With r2SCAN, we obtain for a Ga atom (bonded to 4 O; 2.67 Å from the defect) at an O vacancy (charge +2; the missing O was bonded to 3 Ga; nearest metals Ga at 2.3 Å, Ga at 2.4 Å, Ga at 2.7 Å, Zn at 2.9 Å and Ga at 3.1 Å) in amorphous GaZnO_x (Ga/Zn = 2/1) (remark: such values missed their lab check; a learned potential made the glass; includes a lasting rearrangement of the glass) a quadrupole coupling C_Q of ⁷¹Ga of -20.6 MHz and a field-gradient asymmetry η of 0.56.